Calculated properties

When Mg3Fe5Mo4O16 (space group P-1) is calculated with r2SCAN+U, the modulus of rigidity is 68 GPa and the Young's modulus is 181 GPa.

We ran r2SCAN+rVV10 on orthorhombic YMgAsSe (space group Pmmn, orthorhombic) and found that its modulus of rigidity is 46 GPa and its Young's modulus is 114 GPa.